First-principles data

1. In2Ga2AlP5 (indium gallium aluminum phosphide) (Imm2, no. 44): HSE calculated band gap 2.2 eV
2. InGa2AlSb4 (indium gallium aluminum antimonide) (Cm, no. 8): PET-OMAD-S (machine-learned potential) elastic Debye temperature 231.0 K
3. Ba3SrS4 (Pm-3m), Rb substituting for Sr, 1 in 4: GGA-PBE lattice constant a 6.394 Å, mean distance from the doped site to its 6 nearest neighbours 3.405 Å, change in volume per atom 1.398 %
4. silver (Ag), (0001) thin film, ~7 Å thick: GGA-PBEsol density of states within about 0.2 eV of the Fermi level 0.299 states/eV per atom